## TaPd(110) (space group No. 123), film thickness 7.9 Å
AM05 results
remark: doubtful: it includes the strain energy of another functional's geometry
surface energy: 2.79 J/m²

## MgPb$_4$Se$_5$(100) (space group No. 12), film thickness 12.2 Å
DFT-r2SCAN results
surface energy: 0.37 J/m²

## BaPdGe2 (space group R-3m), (11-20) surface, 12.8 Å film
r2SCAN+SOC results
remark: doubtful: it includes the strain energy of another functional's geometry
surface energy: 0.70 J/m²

## Cs4CaF5 (space group I4/m), (001) surface, 4.5 Å film
DFT-HSE06 results
remark: doubtful: it includes the strain energy of another functional's geometry
surface energy: 0.15 J/m²

## RuCo$_2$CuAl$_4$(100) (space group No. 139), film thickness 3.9 Å
DFT-HSE06 results
remark: doubtful: it includes the strain energy of another functional's geometry
surface energy: 1.55 J/m²

## Ti$_2$WNi(110) (space group No. 123), film thickness 6.6 Å
MACE-MPA-0 (machine-learned potential) results
surface energy: 2.15 J/m²

## AuAg(001) (space group No. 51), film thickness 15.0 Å
r2SCAN+rVV10+SOC results
remark: doubtful: it includes the strain energy of another functional's geometry
surface energy: 1.27 J/m²

## Nb$_3$Al$_2$(100) (space group No. 127), film thickness 7.0 Å
r2SCAN+SOC results
remark: doubtful: it includes the strain energy of another functional's geometry
surface energy: 2.62 J/m²

## Mn$_2$Co$_3$Si(010) (space group No. 65), film thickness 6.0 Å
DFT-HSE06 results
remark: doubtful: it includes the strain energy of another functional's geometry
surface energy: 1.77 J/m²

## Zn3S2Se (space group P3m1), (11-20) surface, 5.8 Å film
PET-MAD-S 1.6 (machine-learned potential) results
surface energy: 0.53 J/m²

## Sc$_2$InSe(11$\bar{2}$0) (space group No. 166), film thickness 3.6 Å
DFT (LDA) results
remark: doubtful: it includes the strain energy of another functional's geometry
surface energy: 1.23 J/m²

## CaPt$_2$Ga$_2$(100) (space group No. 129), film thickness 8.2 Å
vdW-DF3-opt2 results
remark: doubtful: it includes the strain energy of another functional's geometry
surface energy: 1.20 J/m²

## Mo2Pd3 (space group I4/mmm), (101) surface, 8.1 Å film
DFT (LDA) results
remark: doubtful: it includes the strain energy of another functional's geometry
surface energy: 2.98 J/m²

## Ti5PtZn2 (space group I4/mmm), (100) surface, 7.6 Å film
MACE-MPA-0 (machine-learned potential) results
surface energy: 1.60 J/m²

## Sn$_2$AsTe(11$\bar{2}$0) (space group No. 160), film thickness 6.1 Å
SCAN+rVV10 results
remark: doubtful: it includes the strain energy of another functional's geometry
surface energy: 0.49 J/m²

## Nb$_5$In(101) (space group No. 123), film thickness 9.6 Å
DFT-PBEsol results
surface energy: 2.33 J/m²

## Fe$_2$Co$_3$Pd$_3$(11$\bar{2}$0) (space group No. 156), film thickness 4.0 Å
DFT-PBEsol results
surface energy: 2.26 J/m²

## GaBiO4 (space group Cmmm), (010) surface, 10.1 Å film
DFT-r2SCAN results
surface energy: 0.72 J/m²

## Co2N (space group Pnnm), (100) surface, 10.6 Å film
DFT (LDA) results
remark: doubtful: it includes the strain energy of another functional's geometry
surface energy: 2.71 J/m²

## Pt$_2$Ga$_2$Al(10$\bar{1}$0) (space group No. 164), film thickness 11.0 Å
DFT-PBEsol results
surface energy: 1.69 J/m²

## Hf$_5$N$_4$(100) (space group No. 87), film thickness 10.6 Å
DFT-PBEsol results
surface energy: 2.35 J/m²

## MgPdGa (space group I4mm), (100) surface, 8.1 Å film
rev-vdW-DF2 results
remark: doubtful: it includes the strain energy of another functional's geometry
surface energy: 1.37 J/m²

## Y2PdAuAl4 (space group Amm2), (010) surface, 4.3 Å film
WC results
remark: doubtful: it includes the strain energy of another functional's geometry
surface energy: 1.62 J/m²

## TiTe(110) (space group No. 62), film thickness 9.7 Å
PET-MAD-S 1.6 (machine-learned potential) results
surface energy: 1.02 J/m²

## PdAuCu$_3$(001) (space group No. 15), film thickness 4.3 Å
WC results
remark: doubtful: it includes the strain energy of another functional's geometry
surface energy: 1.75 J/m²

## WPd$_3$(100) (space group No. 139), film thickness 5.8 Å
EAM (force field) results
surface energy: 1.72 J/m²

## YTaN$_2$O(110) (space group No. 62), film thickness 9.2 Å
SevenNet-l3i5 (machine-learned potential) results
surface energy: 1.51 J/m²

## InAl$_3$P$_2$As$_2$(010) (space group No. 8), film thickness 8.0 Å
DFT-HSE06 results
surface energy: 0.80 J/m²

## Hf$_3$Sb(100) (space group No. 82), film thickness 11.1 Å
DFT-HSE06 results
remark: doubtful: it includes the strain energy of another functional's geometry
surface energy: 1.77 J/m²

## ScRhAu$_2$(100) (space group No. 139), film thickness 5.8 Å
DFT-PBEsol results
surface energy: 1.97 J/m²

## Ag2Cu3 (space group P4/nmm), (101) surface, 11.3 Å film
EAM (force field) results
surface energy: 1.18 J/m²

## Li$_2$YO$_6$I(11$\bar{2}$0) (space group No. 148), film thickness 7.7 Å
SevenNet-l3i5 (machine-learned potential) results
surface energy: 1.25 J/m²